| compound | case | theory | remark | energy of the crystal that it was cut from relative to the bulk rutile (P42/mnm) phase [meV per cation] |
|---|---|---|---|---|
| freestanding anatase (I41/amd) TiO$_{2}$ (112) slab with 2 cation layers | unpassivated | r²SCAN on r²SCAN+rVV10 geometries | not checked against measurements; these methods wrongly put other TiO2 phases below rutile | -42.5 |